Simulation summary

| crystal | space group | functional | result |
|---|---|---|---|
| Fe4Se9Sn | P-1, No. 2 | hybrid DFT (HSE06) | calculated E_gap 1.2 eV |
| Bi3GaMo2O12 | P-4, No. 81 | DFT (r2SCAN) | B0 64 GPa |